With hybrid DFT (HSE06), we obtain for Ca5(BO3)3F (space group Cm, #8) a calculated band gap of 6.04 eV.
With DFT (r2SCAN), we obtain for YAg(110) (space group Pm-3m, #221) a workfunction of 3.35 eV.
With DFT-PBEsol, we obtain for Co2AlSi2 (space group P-3m1, #164) a mass per unit volume of 5.55 g cm⁻³, a decomposition energy (negative if stable) of 32 meV/atom and an electronic DOS g(EF) of 0.29 per eV per atom.
With RPBE, we obtain for Zn2SnSiAs4(100) (space group I-4, #82) (remark: relaxed again to a volume 8% larger than its try's) an O adsorption energy (RPBE) of -0.36 eV, a ΔE_ads(CO) at the RPBE level of -0.16 eV and a RPBE adsorption energy difference ΔE_O − ΔE_CO of -0.20 eV.